DFT results

α-cristobalite SiO2(101) surface with 4.9 single silanol groups per nm², band of the C-H stretch of CH bonded to two C (5 modes per cell) at the reacting site after the step O-H* + SiPh(OMe)3 → O-SiPh(OMe)2* + MeOH, 1.6 nm² cell | rev-vdW-DF2 (remark: not checked against measurements; the product may have lower forms) | infrared band strength per cell for out-of-plane polarisation: 16 km/mol
bare Si(001)-2×1, band of the antisymmetric Si-H stretch of SiH2 bonded to two Si (one mode per cell) at the reacting site after the step SiH2(g) → SiH2* (at the two atoms of one dimer (bare Si and bare Si)), 2.4 nm² cell | r2SCAN+rVV10 (remark: not checked against measurements; this method's intensities are noisy on Si and Ge, and weak ones by twofold or more; the product may have lower forms) | infrared band strength per cell for out-of-plane polarisation: 0.0 km/mol